When the reaction O-H* + RuCpEt(CO)2 → O-Ru(C5H5)(CO)2* + C2H6 (RuCpEt(CO)2 = dicarbonyl(cyclopentadienyl)(ethyl)ruthenium) at a full inhibitor layer of bis(dimethylamino)dimethylsilane (bound by SiMe2(NMe2)2 + H* → SiC4H12N* + C2H7N; 0.7 per nm²) on methylated amorphous SiO2 with 2.8 Si-CH3/nm² and 1.4 OH/nm² (model of SiOCH) (1.45 nm² surface unit cell) is calculated with optB88-vdW//r2SCAN+rVV10 (remark: not checked against measurements; one patch of a glass that a learned potential made; the slab may have a lower form), the reaction energy from the separated reactants to the adsorbed products is -0.52 eV.
We ran LAK on r2SCAN geometries on an H atom (neighbours Ga at 1.65 Å (which has 3 O), Zn at 1.88 Å (3 O), Zn at 2.14 Å (3 O); nearest O at 2.78 and 2.82 Å) at an O vacancy holding one H (charge +1; as H on metal; the missing O was bonded to 1 Ga and 3 Zn; nearest metals Ga at 1.7 Å, Zn at 2.0 Å, Zn at 2.3 Å, Zn at 2.6 Å and Ga at 3.8 Å) in InGaZnO4 in a low-density amorphous state at 4.75 g/cm³ (remark: such values missed their lab check, which had only other elements; a learned potential made the glass) and found that its ²H QCC (C_Q) is 0.059 MHz and its EFG tensor asymmetry is 0.51.